CaLa3Cd4Si4 (#12) was studied in MACE-MPA-0 (machine-learned potential), where its Debye temperature (elastic) equals 281.4 K. HgSnSbBi (R3m) was studied in HSE06 hybrid DFT (remark: doubtful: it includes the strain energy of another functional's geometry), where its formation energy per atom equals 0.1 eV atom⁻¹. Within r2SCAN meta-GGA, SnGe3S2Se2 (R3m) (-1% biaxial strain in the (0001) plane) (remark: doubtful: it relaxed to a cell whose proportions differ from the given one's by over 8%) is found to have a min. optical phonon freq. at Γ (imag. as negative) of 37.29 cm-1. Y2ScInN4 (#65) (+1.2% (001) biaxial strain) was studied in DFT (PBEsol) (remark: doubtful), where its mean clamped-ion dielectric constant equals 10.25 and its static refractive index n(0) averaged over directions equals 3.202. Within r2SCAN+D3(BJ), hafnium tetrachloride (#121) is found to have a theoretical min. direct gap of 5.429 eV. Cd2HgMgS4 (#25) was studied in r2SCAN0+SOC, where its theoretical min. direct gap equals 2.907 eV. Within DFT (PBEsol), Ca2MgSe3 (#164) (remark: without LO-TO splitting) is found to have a highest Γ-point phonon frequency of 287 cm-1. Within N12-SX, KLiCdTe2 (#119) (at the lattice parameters of KLiMgTe2) is found to have a theoretical bandgap energy of 2.3 eV. Within HISS+SOC, Cd2Zn2S3Se (Pm) (on the lattice of Mg2Zn2S3Se) is found to have a theoretical bandgap energy of 3.0 eV. MgRuIn (#47) was studied in HSE06 hybrid DFT, where its B_0 equals 96 GPa. Within r2SCAN meta-GGA, Ga3AlN3P (#160) is found to have a m_h* (harmonic average over directions) of 0.379 m_0. In5AlP3As3 (#156) was studied in rev-vdW-DF2, where its theoretical bandgap energy equals 0.2 eV. SnZnSe2 (#160) was studied in vdW-DF2, where its formation energy per atom equals -0.5 eV atom⁻¹. HfCrSi2C4 (#156) was studied in DFT (PBEsol), where its formation energy per atom equals 0.1 eV atom⁻¹. Cu2HgSiS4 (I-42m) was studied in DFT (PBEsol), where its mean atomic volume equals 19 Å³/atom. Within HSE06 hybrid DFT, SnGe5Se5Te (#156) is found to have a mean atomic volume of 25 Å³/atom. Sr2CdP2 (#156) was studied in r2SCAN meta-GGA (remark: without LO-TO splitting), where its highest Γ-point phonon frequency equals 236 cm-1. NaGeH (P21/m) (on the lattice of NaSnH) was studied in AM05 (remark: without LO-TO splitting), where its highest Γ-point phonon frequency equals 1569 cm-1. Experiment gives unstrained BiFeO3 (perovskite, R3c) an ordered moment of 3.7 μB (for Fe, neutron diffraction). Within PBEsol0, rhombohedral bismuth ferrite (-3% biaxial (0001) strain at constant perpendicular cell length) is found to have a theoretical min. direct gap of 4.366 eV, a maximum local spin moment of 4.006 μB, a ΔE vs. the undeformed cell of 28.39 meV per atom and a direction-averaged in-plane stress σ_ip (positive for tension) of -13.53 GPa. Ta2VRh (#123) was studied in DFT (PBEsol), where its Debye temperature (elastic) equals 296.8 K. D019 MoIr3 (+1.5% biaxial (0001) strain at constant perpendicular cell length) was studied in PET-OMat-S (machine-learned potential), where its ΔE vs. the undeformed cell equals 12.83 meV per atom and its direction-averaged in-plane stress σ_ip (positive for tension) equals 9.630 GPa. Within r2SCAN meta-GGA, CaMnSi2O6 (#148) (-3% uniaxial strain parallel to [11-20]) is found to have a maximum local spin moment of 4.407 μB, a ΔE vs. the undeformed cell of 4.122 meV per atom and a longitudinal stress in uniaxial tension (+) or compression (−) of -3.412 GPa. Within BEEF-vdW, TiMo5Si4 (#123) is found to have a formation energy per atom of -0.1 eV atom⁻¹. AuScS2 (R-3m) was studied in DFT (PBEsol), where its mean atomic volume equals 22 Å³/atom. Within r2SCAN+rVV10, HfTiFe4 (#216) (remark: doubtful) is found to have an electronic density of states near the Fermi level (within about 0.2 eV) of 0.556 states/eV per atom, a near-E_F spin polarization of -2.05 % and a maximum local spin moment of 2.470 μB. Within r2SCAN+rVV10, HgMg3Se3Te (P3m1) is found to have a formation energy per atom of -1.1 eV atom⁻¹. Within PET-OMAD-S (machine-learned potential), BeZn3S4 (#121) is found to have a mean atomic volume of 18 Å³/atom. Within r2SCAN meta-GGA, Ra2SrSeS2 (#15) is found to have a formation energy per atom of -2.3 eV atom⁻¹. Rb2BaThS4 (P2/m) (on the lattice of Rb2BaThSe4) was studied in HSE06 hybrid DFT, where its theoretical min. direct gap equals 3.368 eV. Within DFT (PBEsol), Heusler MnCo2Si (Fm-3m) (+1% biaxial strain in the (001) plane, other dimensions held) (remark: without LO-TO splitting) is found to have a highest Γ-point phonon frequency of 313 cm-1. Within DFT (PBEsol), Cs3F2Cl (#164) is found to have a mean atomic volume of 30 Å³/atom. monoclinic SiAs (C2/m) (at 1.5 GPa) was studied in HSE06+D3(BJ), where its mean atomic volume equals 20 Å³/atom.